Calculated properties

formula  case  functional  remark  local spin population from Voronoi analysis [electrons]
Si  In-C pair (In<sub>Si</sub>–C<sub>i</sub>), charge 0, spin 1/2, about Cs symmetry, nucleus: Si with 4 Si at 2.33 to 2.36 Å, 3.41 Å from the atom with the most spin, mean of 2 alike  DD-PBE0 on HSE06 geometries  sensitive to the k-mesh  0.040